Simulation summary

Within r²SCAN ΔSCF on r²SCAN+rVV10 geometries, an N atom (in C4H13N2OSn; bonded to 2 C and Sn, and to Hf of the surface) of the adsorbed product of the step O-Sn(NMe2)3* + H2O → O-Sn(NMe2)2(OH)* + HNMe2 (earlier: Sn(NMe2)4 binds at O-H and loses NMe2 as HNMe2) on hydroxylated (-111) surface of monoclinic HfO2 with 2.3 terminal and 2.3 bridging OH groups per nm² (coverage 0.76 per nm²) (remark: not checked against measurements; the product may have lower forms) is found to have a N 1s core-electron binding energy shift (ΔCEBE) relative to N attached to 2 C and one Sn in gaseous Sn(N(CH3)2)4 of 0.11 eV, an initial-state contribution to ΔEB(N 1s), referenced to the N site with one Sn and 2 C neighbors in Sn[N(CH3)2]4(g) of 1.35 eV and a final-state (screening) part of the N 1s shift relative to N bonded to 2 C and Sn in gaseous Sn(NMe2)4 of -1.24 eV.